Compound	Symmetry	experiment	Theory	B0 [GPa]
Nb2O3	#15	-	r2SCAN	232
P2O5	Fdd2	P2O5 (amorphous): bulk modulus = 25.3 GPa	r2SCAN	43